{"compound": "Ni(dmap)2 adsorbed on Ni/Si-terminated NiSi(111) precovered with 7.8 Ni per nm²", "system": "1.54 nm² cell, dmap: 1-dimethylamino-2-propoxide", "method": "rev-vdW-DF2", "minimum Ni-Ni bond length between adsorbate and surface [Å]": 2.41, "nearest-neighbour Ni_ads–Si_surf distance [Å]": 2.56, "nearest-neighbour O_ads–Ni_surf distance [Å]": 1.91, "nearest-neighbour O_ads–Si_surf distance [Å]": 1.78, "r(C–C) within the adsorbate [Å]": 1.52, "maximum Ni–O bond distance in the adsorbate [Å]": 1.95}